Crystal, Symmetry, Case, Functional, Remark, Average displacement of first-nearest-neighbor atoms away from the defect site [Å], Maximum atomic displacement in the host lattice [Å]
Zr5TiZn6, Cmmm, "neutral zirconium monovacancy (site 3 of 3), supercell of 36 atoms", r2SCAN, -, -0.273, 0.318
Ca2Ir2GeSi, P4mm, "neutral Ir vacancy, 24-atom cell", r2SCAN, -, -0.144, 0.194
Cd4HfSnO8, P2/m, "neutral oxygen monovacancy (next to 4 Cd and 1 Sn), supercell of 28 atoms", r2SCAN, -, -0.044, 0.136
Sc2InS4, I41/amd, "neutral In vacancy, 28-atom cell", r2SCAN, -, 0.004, 0.135
La8GeTe4S3, R-3m, "neutral Te vacancy (site 2 of 2), 32-atom cell", r2SCAN, -, -0.022, 0.060
HfTi5N4, P-1, "neutral Ti vacancy (site 2 of 3), 30-atom cell", r2SCAN, -, 0.079, 0.144
Pd3Al, P4/mbm, "neutral palladium monovacancy (site 2 of 3), supercell of 32 atoms", PBEsol, doubtful: a label or description may not fit the structure that was computed, -0.077, 0.446
SrNi4SbAs2, P4/mmm, "neutral nickel antisite on the arsenic site, supercell of 32 atoms", r2SCAN, -, -0.257, 0.269
La8PtPd5, I-4, "neutral palladium monovacancy (site 1 of 2), supercell of 28 atoms", r2SCAN, -, -0.013, 0.125
CaTi2Ir2, I4/mmm, "neutral Ca-on-Ti antisite, 25-atom cell", r2SCAN, -, 0.200, 0.210
Pb8Sn2S5Se5, P-1, "neutral tin antisite on the lead site (site 4 of 4), supercell of 40 atoms", PBEsol, -, -0.055, 0.086
ZnInF5, C2/c, "neutral indium monovacancy, supercell of 28 atoms", r2SCAN, -, 0.252, 0.481
Mg2Cd4SSe5, Pm, "neutral selenium monovacancy (site 3 of 5), supercell of 48 atoms", HSE06, -, -0.308, 0.646
Sc2InN3, Pmmm, "neutral Sc-on-In antisite, 48-atom cell", r2SCAN, -, -0.050, 0.069
SnGe6Si, R3, "neutral germanium antisite on the tin site, supercell of 32 atoms", r2SCAN, -, -0.122, 0.144
LiTl2FeF6, Fm-3m, "neutral iron monovacancy, supercell of 40 atoms", r2SCAN, -, 0.308, 1.029
Ti5FeN6, C2/m, "neutral nitrogen monovacancy (site 2 of 2), supercell of 36 atoms", r2SCAN, not the ground state, 0.053, 0.139
ZrIrGa5, P4/mmm, "neutral iridium antisite on the gallium site (12-fold site), supercell of 28 atoms", r2SCAN, -, -0.062, 0.179
ZrTiSe2Te2, P3m1, "neutral tellurium monovacancy (next to 3 Zr), supercell of 24 atoms", r2SCAN+D3(BJ), -, 0.012, 0.028
MgCd2Hg2S5, Imm2, "neutral cadmium monovacancy (site 2 of 2), supercell of 30 atoms", r2SCAN, -, -0.102, 0.216
TiW2Mo4Al, R-3m, "neutral tungsten antisite on the titanium site, supercell of 32 atoms", r2SCAN, -, -0.007, 0.009
Mn2AuS4, Fd-3m, "neutral manganese antisite on the gold site, supercell of 28 atoms", PBEsol, -, -0.085, 0.086
Mg4Zn4S7Se, P3m1, "neutral sulfur monovacancy (site 3 of 7), supercell of 48 atoms", r2SCAN, -, -0.309, 0.568
Mg2AgGa8, P4/mmm, "neutral Ga vacancy (site 2 of 3), 33-atom cell", r2SCAN, -, -0.046, 0.221
In3Ga3Se8, R-3m, "neutral gallium antisite on the selenium site (next to 2 Ga and 2 In), supercell of 28 atoms", r2SCAN, -, -0.091, 0.522
Ba3CaMg, Cmcm, "neutral magnesium monovacancy, supercell of 30 atoms", r2SCAN, -, 0.083, 0.708
Cd3HgTe4, P3m1, "neutral cadmium monovacancy (site 2 of 3), supercell of 32 atoms", r2SCAN, -, -0.200, 0.275
PtPd5, C2/m, "neutral palladium monovacancy (site 3 of 3), supercell of 36 atoms", r2SCAN, -, -0.055, 0.072
2H-CuGaO2, P63/mmc, "neutral Ga-on-Cu antisite, 32-atom cell", r2SCAN, -, 0.083, 0.088
Sc4Ag2InAl, R-3m, "neutral silver antisite on the scandium site (next to 4 Ag, 3 Al, 1 In and 6 Sc), supercell of 32 atoms", r2SCAN, -, -0.037, 0.249
Sr3Ca4, I4/mmm, "neutral calcium monovacancy (next to 8 Ca and 6 Sr), supercell of 35 atoms", r2SCAN, -, -0.052, 0.324
Zn2Ga3AlO8, R-3m, "neutral zinc antisite on the gallium site, supercell of 28 atoms", r2SCAN, -, 0.049, 0.055